First-principles data

Compound, Space group, System, Functional, E_vac − E_VBM [eV], expt.
Pb3SSeTe, P3m1, "(11-20) surface, 4.3 Å film", DFT-LDA, 5.0, -
rock-salt barium selenide(110) surface, Fm3̄m, 11.6 Å thick layer, SCAN, 3.9, "BaSe (cubic, Fm-3m): ionisation energy = 4.7 eV (298 K, photoelectric threshold)"